Calculated properties

LiMgIrAl (F-43m); r2SCAN meta-GGA; lowest principal value of ρ_e-ph at 300 K from the r2SCAN functional 6.02 micro-ohm cm; ρ_max/ρ_min over crystal directions in r2SCAN 1; r2SCAN electron-phonon resistivity at 77 K in the Ziman approximation 0.88 micro-ohm cm; r2SCAN relative temperature coefficient of the electron-phonon resistivity, d(ln ρ)/dT, at 300 K 0.38 % per K; Drude mean free time of electrons at 300 K from the r2SCAN functional 16.9 fs; r2SCAN plasma frequency 6.94 eV
CaYTe2 (P4/mmm); r2SCAN meta-GGA; lowest principal value of ρ_e-ph at 300 K from the r2SCAN functional 25.05 micro-ohm cm; ρ_max/ρ_min over crystal directions in r2SCAN 1.55; r2SCAN electron-phonon resistivity at 77 K in the Ziman approximation 6.93 micro-ohm cm; r2SCAN relative temperature coefficient of the electron-phonon resistivity, d(ln ρ)/dT, at 300 K 0.34 % per K; electron mean free time in the Drude model at 300 K 8.4 fs; r2SCAN plasma frequency 4.21 eV
LiRh2As (Fm-3m); r2SCAN meta-GGA; lowest principal value of ρ_e-ph at 300 K from the r2SCAN functional 16.83 micro-ohm cm
ScZnSn (P63/mmc); r2SCAN meta-GGA; lowest principal value of ρ_e-ph at 300 K from the r2SCAN functional 22.26 micro-ohm cm; ρ_max/ρ_min over crystal directions in r2SCAN 1.64; r2SCAN electron-phonon resistivity at 77 K in the Ziman approximation 3.96 micro-ohm cm; r2SCAN relative temperature coefficient of the electron-phonon resistivity, d(ln ρ)/dT, at 300 K 0.363 % per K; Drude mean free time of electrons at 300 K from the r2SCAN functional 35.3 fs; r2SCAN plasma frequency 2.33 eV
TiBeGe (P63/mmc); r2SCAN meta-GGA; lowest principal value of ρ_e-ph at 300 K from the r2SCAN functional 16.57 micro-ohm cm; ρ_max/ρ_min over crystal directions in r2SCAN 1.18; r2SCAN electron-phonon resistivity at 77 K in the Ziman approximation 1.71 micro-ohm cm; r2SCAN relative temperature coefficient of the electron-phonon resistivity, d(ln ρ)/dT, at 300 K 0.413 % per K; Drude mean free time of electrons at 300 K from the r2SCAN functional 33.1 fs; r2SCAN plasma frequency 2.83 eV
Th2CP (R-3m); r2SCAN meta-GGA; lowest principal value of ρ_e-ph at 300 K from the r2SCAN functional 46.71 micro-ohm cm; ρ_max/ρ_min over crystal directions in r2SCAN 1.02; r2SCAN electron-phonon resistivity at 77 K in the Ziman approximation 5.88 micro-ohm cm; r2SCAN relative temperature coefficient of the electron-phonon resistivity, d(ln ρ)/dT, at 300 K 0.388 % per K; Drude mean free time of electrons at 300 K from the r2SCAN functional 6.6 fs; r2SCAN plasma frequency 3.97 eV
B2 nickel monoaluminide; r2SCAN meta-GGA; lowest principal value of ρ_e-ph at 300 K from the r2SCAN functional 5.48 micro-ohm cm; ρ_max/ρ_min over crystal directions in r2SCAN 1; Ziman resistivity ρ_e-ph at T = 77 K 0.76 micro-ohm cm; r2SCAN relative temperature coefficient of the electron-phonon resistivity, d(ln ρ)/dT, at 300 K 0.37 % per K; Drude mean free time of electrons at 300 K from the r2SCAN functional 16.8 fs; r2SCAN plasma frequency 7.30 eV
NaPd2 (Fd-3m); r2SCAN meta-GGA; lowest principal value of ρ_e-ph at 300 K from the r2SCAN functional 9.90 micro-ohm cm; ρ_max/ρ_min over crystal directions in r2SCAN 1; r2SCAN electron-phonon resistivity at 77 K in the Ziman approximation 1.84 micro-ohm cm; r2SCAN relative temperature coefficient of the electron-phonon resistivity, d(ln ρ)/dT, at 300 K 0.35 % per K; electron mean free time in the Drude model at 300 K 19.1 fs; r2SCAN plasma frequency 5.08 eV
Sr4Pt4SiP3 (R3); r2SCAN meta-GGA; lowest principal value of ρ_e-ph at 300 K from the r2SCAN functional 198.47 micro-ohm cm; ρ_max/ρ_min over crystal directions in r2SCAN 1.14; r2SCAN electron-phonon resistivity at 77 K in the Ziman approximation 31.62 micro-ohm cm; r2SCAN relative temperature coefficient of the electron-phonon resistivity, d(ln ρ)/dT, at 300 K 0.372 % per K; Drude mean free time of electrons at 300 K from the r2SCAN functional 5.8 fs; r2SCAN plasma frequency 2.02 eV
La3GaBr3 (Pm-3m); r2SCAN meta-GGA; lowest principal value of ρ_e-ph at 300 K from the r2SCAN functional 35.21 micro-ohm cm
CaNi2Si2 (I4/mmm); r2SCAN meta-GGA; lowest principal value of ρ_e-ph at 300 K from the r2SCAN functional 12.32 micro-ohm cm; ρ_max/ρ_min over crystal directions in r2SCAN 1.1; r2SCAN electron-phonon resistivity at 77 K in the Ziman approximation 1.73 micro-ohm cm; relative temperature coefficient of the electron-phonon resistivity, d(ln ρ)/dT, at 300 K 0.38 % per K; Drude mean free time of electrons at 300 K from the r2SCAN functional 12.3 fs; r2SCAN plasma frequency 5.51 eV
B1 yttrium monoselenide; r2SCAN meta-GGA; lowest principal value of ρ_e-ph at 300 K from the r2SCAN functional 38.65 micro-ohm cm; ρ_max/ρ_min over crystal directions in r2SCAN 1; r2SCAN electron-phonon resistivity at 77 K in the Ziman approximation 8.25 micro-ohm cm; r2SCAN relative temperature coefficient of the electron-phonon resistivity, d(ln ρ)/dT, at 300 K 0.34 % per K; Drude mean free time of electrons at 300 K from the r2SCAN functional 3.0 fs; r2SCAN plasma frequency 6.47 eV
SrPdH (P4/mmm); r2SCAN meta-GGA; lowest principal value of ρ_e-ph at 300 K from the r2SCAN functional 8.16 micro-ohm cm; ρ_max/ρ_min over crystal directions in r2SCAN 1.64; r2SCAN electron-phonon resistivity at 77 K in the Ziman approximation 1.46 micro-ohm cm; relative temperature coefficient of the electron-phonon resistivity, d(ln ρ)/dT, at 300 K 0.54 % per K; Drude mean free time of electrons at 300 K from the r2SCAN functional 14.2 fs; r2SCAN plasma frequency 5.59 eV
Ti2CN (I41/amd); r2SCAN meta-GGA; lowest principal value of ρ_e-ph at 300 K from the r2SCAN functional 12.71 micro-ohm cm; ρ_max/ρ_min over crystal directions in r2SCAN 1.7; r2SCAN electron-phonon resistivity at 77 K in the Ziman approximation 0.68 micro-ohm cm; relative temperature coefficient of the electron-phonon resistivity, d(ln ρ)/dT, at 300 K 0.50 % per K; Drude mean free time of electrons at 300 K from the r2SCAN functional 10.7 fs; r2SCAN plasma frequency 5.58 eV
ScTiCN (R3m); r2SCAN meta-GGA; lowest principal value of ρ_e-ph at 300 K from the r2SCAN functional 40.10 micro-ohm cm; ρ_max/ρ_min over crystal directions in r2SCAN 1.1; r2SCAN electron-phonon resistivity at 77 K in the Ziman approximation 3.04 micro-ohm cm; relative temperature coefficient of the electron-phonon resistivity, d(ln ρ)/dT, at 300 K 0.46 % per K; Drude mean free time of electrons at 300 K from the r2SCAN functional 16.7 fs; r2SCAN plasma frequency 2.62 eV
YAlSi (Cmcm); r2SCAN meta-GGA; lowest principal value of ρ_e-ph at 300 K from the r2SCAN functional 11.39 micro-ohm cm; ρ_max/ρ_min over crystal directions in r2SCAN 2.61; r2SCAN electron-phonon resistivity at 77 K in the Ziman approximation 1.64 micro-ohm cm; relative temperature coefficient of the electron-phonon resistivity, d(ln ρ)/dT, at 300 K 0.39 % per K; Drude mean free time of electrons at 300 K from the r2SCAN functional 16.6 fs; r2SCAN plasma frequency 4.33 eV
Cu3Au-type TaIr3; r2SCAN meta-GGA; lowest principal value of ρ_e-ph at 300 K from the r2SCAN functional 7.75 micro-ohm cm
MgRhH (P4/mmm); r2SCAN meta-GGA; lowest principal value of ρ_e-ph at 300 K from the r2SCAN functional 3.29 micro-ohm cm; ρ_max/ρ_min over crystal directions in r2SCAN 2.18; r2SCAN electron-phonon resistivity at 77 K in the Ziman approximation 0.60 micro-ohm cm; r2SCAN relative temperature coefficient of the electron-phonon resistivity, d(ln ρ)/dT, at 300 K 0.429 % per K; Drude mean free time of electrons at 300 K from the r2SCAN functional 27.6 fs; r2SCAN plasma frequency 5.86 eV
LaCoSi3 (I4mm); r2SCAN meta-GGA; lowest principal value of ρ_e-ph at 300 K from the r2SCAN functional 25.96 micro-ohm cm; ρ_max/ρ_min over crystal directions in r2SCAN 1.21; r2SCAN electron-phonon resistivity at 77 K in the Ziman approximation 2.77 micro-ohm cm; r2SCAN relative temperature coefficient of the electron-phonon resistivity, d(ln ρ)/dT, at 300 K 0.398 % per K; Drude mean free time of electrons at 300 K from the r2SCAN functional 12.0 fs; r2SCAN plasma frequency 3.85 eV
HfTiB4 (P6/mmm); r2SCAN meta-GGA; lowest principal value of ρ_e-ph at 300 K from the r2SCAN functional 5.41 micro-ohm cm; ρ_max/ρ_min over crystal directions in r2SCAN 1.46; r2SCAN electron-phonon resistivity at 77 K in the Ziman approximation 0.31 micro-ohm cm; r2SCAN relative temperature coefficient of the electron-phonon resistivity, d(ln ρ)/dT, at 300 K 0.527 % per K; Drude mean free time of electrons at 300 K from the r2SCAN functional 47.0 fs; r2SCAN plasma frequency 4.15 eV
CaMgPd (P-62m); r2SCAN meta-GGA; lowest principal value of ρ_e-ph at 300 K from the r2SCAN functional 9.08 micro-ohm cm; ρ_max/ρ_min over crystal directions in r2SCAN 1.15; r2SCAN electron-phonon resistivity at 77 K in the Ziman approximation 1.62 micro-ohm cm; r2SCAN relative temperature coefficient of the electron-phonon resistivity, d(ln ρ)/dT, at 300 K 0.36 % per K; electron mean free time in the Drude model at 300 K 26.7 fs; r2SCAN plasma frequency 4.40 eV
Heusler LiNi2Ge; r2SCAN meta-GGA; lowest principal value of ρ_e-ph at 300 K from the r2SCAN functional 9.66 micro-ohm cm
Ni3In2S2 (R-3m); r2SCAN meta-GGA; lowest principal value of ρ_e-ph at 300 K from the r2SCAN functional 20.55 micro-ohm cm
NaCl-type zirconium monoarsenide; r2SCAN meta-GGA; lowest principal value of ρ_e-ph at 300 K from the r2SCAN functional 41.04 micro-ohm cm; ρ_max/ρ_min over crystal directions in r2SCAN 1; r2SCAN electron-phonon resistivity at 77 K in the Ziman approximation 8.12 micro-ohm cm; r2SCAN relative temperature coefficient of the electron-phonon resistivity, d(ln ρ)/dT, at 300 K 0.348 % per K; Drude mean free time of electrons at 300 K from the r2SCAN functional 3.2 fs; r2SCAN plasma frequency 6.12 eV